Simulation summary

1. Cs3BiSbCl9 (P3m1): HSE06@PBE calculated Eg 3.57 eV
2. ScInGa2O6 (#8), -1% (001) biaxial strain: GGA-PBE lattice parameter a 12.77 Å, b-axis lattice constant 3.205 Å, c-axis length 6.169 Å, mass density 5.330 g/cc, avg. NN distance rNN 1.951 Å, minimum first-shell coordination distance d_min of O 1.902 Å
3. GaAl4As5 (#44): DFT-LDA lattice parameter a 3.991 Å, b-axis lattice constant 19.94 Å, c-axis length 5.633 Å, mass density 4.091 g/cc, avg. NN distance rNN 2.440 Å
4. PtSbSe3 (#12): rev-vdW-DF2 V/N 23.0 Å³ per atom
5. MnFe2Co2 (Fmmm), -1% biaxial strain in the (001) plane: GGA-PBEsol net spin moment 1.76 μ_B/atom
6. Hg2STe (#156), [0001] axis strained uniaxially by -2%: PW91 energy relative to the unstrained structure 2.262 meV atom⁻¹, σ_uniaxial (tensile > 0) -1.089 GPa
7. Cu2PbGeS4 (I-4): r²SCAN (remark: without LO-TO splitting) highest optical phonon frequency at Γ 343 cm^-1
8. TaNbRu2 (#123), -1.2% (001) biaxial strain: GGA-PBE lattice parameter a 3.028 Å, c-axis length 6.956 Å, mass density 12.39 g/cc, avg. NN distance rNN 2.720 Å, minimum first-shell coordination distance d_min of Nb 2.841 Å, longest Nb bond length in the first coordination shell 3.028 Å
9. SiCoGe (P-62m): DFT-LDA (remark: doubtful: it includes the strain energy of another functional's geometry) formation energy from the elements 0.17 eV/atom
10. Zr2TiSiO8 (#119): SevenNet-l3i5 (machine-learned potential) bulk modulus 195 GPa
11. InAl4GaN6 (#156), (10-10) biaxial strain, ε∥ = +3%, ε⊥ = 0: DFT-LDA electron effective mass 0.27 m0
12. WV3As4 (#164): PET-MAD-S 1.6 (machine-learned potential) c44 168.8 GPa
13. Li2TaNbO6 (#148), +1.5% (0001) biaxial strain: GGA-PBEsol V/N 10.8 Å³ per atom
14. In2GaAl3P6 (P3m1): GGA-PBE c13 35.50 GPa, c33 154.5 GPa, c44 32.90 GPa, Poisson's ratio (Voigt–Reuss–Hill average) 0.267, Vickers hardness predicted by an empirical model 6.045 GPa, polycrystalline P-wave velocity 6.030 km s⁻¹
15. W2S3Se, sheet, +3% uniaxial strain along a shortest lattice vector: LDA (VWN) calculated Eg 1.76 eV
16. Zn2SeTe (#6), -0.75% (001) biaxial strain: GGA-PBE calculated smallest valence-to-conduction band gap at the same k-point 1.175 eV; vs expt.: unstrained ZnSe0.5Te0.5 (alloy, F-43m): band gap = 2.12 eV